crystal; case; theory; remark; result
reaction Rh(acac)(cod)* → Rh(CH3C(O)CHC(CH2)O)(cod)* + H* on Rh(211) precovered with 5.6 Al per nm²; 1.78 nm² cell, acac: acetylacetonate, cod: 1,5-cyclooctadiene; harmonic transition-state theory on optB88-vdW//rev-vdW-DF2; "the same calculation in rev-vdW-DF2 missed its lab check on clean surfaces' barriers; it may split as it lands; may be too fast, as any rise to the separated fragments isn't counted"; "log10(k_1/s⁻¹), forward step, T = 200 °C 7.5; log10(k_1/s⁻¹), forward step, T = 300 °C 8.5; log10(k_1/s⁻¹), forward step, T = 400 °C 9.2"
N₂O(ads) → N₂(ads) + O(ads) on Ru(0001) at a CO precoverage of 9.8 nm⁻²; supercell area of 1.02 nm²; harmonic transition-state theory on rev-vdW-DF2; this method missed its lab check on clean surfaces' barriers; "log10(k_1/s⁻¹), forward step, T = 200 °C 7.8; log10(k_1/s⁻¹), forward step, T = 300 °C 8.5; log10(k_1/s⁻¹), forward step, T = 400 °C 9.1; log10(k_rev/s⁻¹) at 300 °C, per site at unit coverages -14.8; log10(s_r) at 300 °C, with s_r the reactive sticking coefficient without blocking by the layer -0.5"